DFT results

compound & space group & system & experiment & method & remark & result \\
\hline
NiCuAl2 (110) surface & P4/mmm & film thickness 6.2 Å & - & GGA-PBE & - & mean nearest-neighbor separation 2.498 Å; vertical distance between the film's topmost and bottommost nuclei 4.273 Å; minimum atomic pair distance r_min 2.415 Å \\
GaAlNAs & P3m1 & (11-20) surface, 5.3 Å film & - & DFT-LDA & - & E_vac − E_CBM 4.33 eV \\
ordered W0.5Mo0.5 & Cmmm & - & - & rVV10 & doubtful: it includes the strain energy of another functional's geometry & enthalpy of formation 0.01 eV per atom \\
FeNi2 & P2/m & - & - & EAM (force field) & - & lowest optical-branch frequency at the BZ center (negative for an imaginary mode) 146.3 cm⁻¹ \\
TaVRu2 & P4/mmm & (110) surface, 4.1 Å film & - & GGA-PBE & - & average DOS within approximately ±0.2 eV of the Fermi level 1.248 states/eV per atom \\
Cu & - & (001) film, around 7 angstroms thick, outermost copper swapped out for aluminum & - & GGA-PBEsol & - & electron work function 4.50 eV \\
Bi2ScSbSe2Te4 & Pm & - & - & HSE & - & calculated band gap E_g 0.93 eV \\
Sb2Se2Te & - & chlorine dopant on a tellurium site in a sheet, biaxial ε_∥ = +1.5%, doping level 1 in 7 & - & HSEsol & - & calculated largest gap near E_F 0.707 eV; calculated energy gap between occupied and unoccupied states 0.000 eV; net spin magnetization integrated over the cell 1 Bohr magnetons; largest single-site spin moment (m_max) 0.030 Bohr magnetons \\
GeTiO4 & Cmmm & vanadium dopant on a titanium site, substituted fraction x = 1/4 & - & GGA-PBE & - & net spin magnetization integrated over the cell 1 Bohr magnetons; largest single-site spin moment (m_max) 0.688 Bohr magnetons \\
ZrO2 (100) surface & Pca21 & film thickness 7.9 Å & ZrO2 (amorphous): mean surface energy = 0.7 J/m² (surface enthalpy, derived from experimental data) & r²SCAN & - & surface formation energy 1.41 J m⁻² \\
InGa2SbAs2 & P3m1 & (11-20) surface, 8.6 Å film & - & AM05 & - & calculated band gap E_g 0.98 eV \\
MgCdZn2O4 & P3m1 & - & - & GGA-PBE & - & stiffness matrix element C13 88.99 GPa; stiffness matrix element C33 185.5 GPa; stiffness matrix element C44 25.95 GPa; Hill-averaged Poisson ratio 0.372; longitudinal sound velocity v_l (polycrystalline) 5.540 km s⁻¹; transverse wave speed c_T in a polycrystalline solid 2.501 km s⁻¹ \\